First-principles data

With RPBE, we obtain for Co migration along the hcp Ru (101̄2)[12̄10] symmetric tilt GB (remark: the same calculation in r2SCAN missed its lab check; may depend on the cell's width) an activation energy in the easiest direction minus the bulk's of -0.94 eV and an activation energy in the easiest direction minus the bulk's, plus the segregation energy of -1.40 eV.
With r2SCAN, we obtain for a substitutional Pd impurity at the Y site in YAl₃N₄ [Cm] (ordered phase of the alloy) (remark: this charge state isn't settled) a Bader charge of the Pd atom (defect charge +1) of 0.76 e and a Bader charge of the Pd atom (defect charge 0) of 0.66 e.
Calculations on Hf migration by the vacancy mechanism in MoN [Pnma] (on Mo's site, paired with a vacancy of Mo, axes b < c < a) with optB86b-vdW on r2SCAN geometries (remark: not checked against measurements; the perfect host can distort, which makes this less sure; a structure wasn't relaxed in its final electronic state) yield a solute-vacancy binding energy (positive if they attract) of 0.40 eV.
Calculations on a parallel bilayer of MoSi2N4 in AbBcBbA AbBcBbA stacking (layers pressed together at 4 GPa, registry given from bottom to top, anions as capital letters) with HSE06-D3(BJ) on r2SCAN+rVV10 geometries (remark: not checked against measurements; sensitive to the layer spacing, which this method didn't relax) yield an energy (enthalpy) relative to AbBcBbA BcCaCcB stacking of 167.46 meV per unit cell.